First-principles data

r²SCAN+rVV10 predicts that Hf0.5Zr0.5O2 in the tetragonal P42/nmc phase with 6.25% cerium substitution on the cation sublattice (coherent with the (111) plane of the polar phase at +3% biaxial strain, in its own most stable orientation, one SQS supercell (Hf15Zr15Ce2O64)) (remark: the tetragonal cell is distorted, and is tetragonal only on average) has a Born effective charge Z* of Ce (average) of 5.42 e, a Born effective charge Z* of Hf (average) of 5.25 e, a Born effective charge Z* of Zr (average) of 5.33 e and a Born effective charge Z* of O (average) of -2.65 e.